First-principles data

RPBE//rev-vdW-DF2 predicts that the reaction cyclo[CH(SiCl)CHCHCHCH]* → (Cp)* + SiCl* on Si/Ti-terminated C54-TiSi2(131) (axes a < b < c) (remark: an earlier saddle may be higher; the top lies below the separated reactants or products) has an activation barrier from the adsorbed reactant of -0.05 eV.
harmonic transition-state theory on RPBE//rev-vdW-DF2 predicts that CH3CH2CH2C* → CH3CH2CHC* + H* on Ru(0001) has a log10 of the forward rate constant in s⁻¹ (200 °C) of 9.5, a log10 of the forward rate constant in s⁻¹ (300 °C) of 10.2, a log10 of the forward rate constant in s⁻¹ (400 °C) of 10.6 and a log10 of the backward rate constant in s⁻¹ (300 °C, per site at unit coverages) of 8.6.